According to DFT (PBEsol), AlCuSSe [P1] (P1 configuration, 58% heteroatomic pairs) (remark: doubtful: it relaxed to a cell whose proportions differ from the given one's by over 8%) has a formation energy from the elements of -0.7 eV/atom. According to DFT (PBEsol), hexagonal ZrO [P-62m] has a K_0 of 215 GPa. According to HSE06 hybrid DFT, NaK₂GeOF₅ [I4mm] (+0.75% equibiaxial strain in (110)) has an atomic volume of 14 A^3/atom. At the r2SCAN meta-GGA level, Cd4Se3Te [Cm] (+2.4% biaxial strain in the (100) plane, other dimensions held) shows a m_h* (harmonic average over directions) of 0.263 m₀, a strain energy per atom of 10.30 meV atom⁻¹ and a direction-averaged in-plane stress σ_ip (positive for tension) of 2.370 GPa. According to r2SCAN meta-GGA, ZrNb9 [P4/mmm] has an atomic volume of 18 A^3/atom. According to r2SCAN meta-GGA, CrN [I4/mmm] (+2% (110) biaxial strain, out-of-plane dimension fixed) has an average nearest-neighbor distance ⟨d_NN⟩ of 2.084 Å, a smallest first-neighbour distance of nitrogen of 2.084 Å and a longest N–neighbour distance in the first coordination sphere of 2.126 Å. According to MS0, UPtIn [P-62m] (+4.5% biaxial strain in the (10-10) plane) has a mean density of states in a window of roughly ±0.2 eV centred on E_F of 1.207 states/eV per atom, a spin polarization P close to the Fermi level of 54.01 % and a largest atomic spin magnetic moment of 2.397 Bohr magnetons. According to DFT (PBEsol), Rb2NbBr4I2 [I4/mmm] has a mean density of states in a window of roughly ±0.2 eV centred on E_F of 0.968 states/eV per atom. According to HSE06 hybrid DFT, KCN₅O₂ [Cc] (-0.5% equibiaxial strain in (001)) has a unit-cell parameter a of 11.51 Å, a cell parameter along the b axis of 5.185 Å, a length of lattice vector c of 8.838 Å, a density of 1.934 g/cm³, an average nearest-neighbor distance ⟨d_NN⟩ of 1.455 Å and a smallest first-neighbour distance of carbon of 1.326 Å. According to DFT (PBEsol), InNi₂Sm₂ [Cmmm] has a magnetic moment per atom of 2.3 μ_B/atom. According to DFT (PBEsol), SnCo₄Fe₃ [P4/mmm] has a magnetic moment per atom of 1.8 μ_B/atom. According to GLLB-SC, PSF₃ [Pmn2₁] (under 8 GPa) has a computed electronic band gap of 7.5 eV.